Computed values

When the (110) TiVC₂ surface (space group P4/mmm) (t_film = 4.2 Å) is calculated with DFT (PBE), the work function Φ is 3.77 eV.
When the (11-20) surface of PtSTe (space group P3m1) (3.8 Å film) is calculated with PET-OMat-S (machine-learned potential), the γ_surf is 0.40 J m⁻².
When As substituting for Te (site 2 of 2) in Te (space group C2) (under +1.5% of biaxial strain in the (11-20) plane, 1 in 24) is calculated with DFT-LDA, the computed occupied-unoccupied gap is 0.000 eV.
When L10 PdNi (space group P4/mmm) is calculated with MACE-MPA-0 (machine-learned potential), the mean atomic volume is 13.2 Å³/atom.